{"compound": "BaMnSb2", "space_group": "I4/mmm, no. 139", "method": "PBE", "D_calc [g/cc]": 5.94, "energy above the lowest-energy combination of other phases [meV/atom]": 20, "cohesion energy [eV/atom]": 3.33, "DOS(EF) [per eV per atom]": 0.16}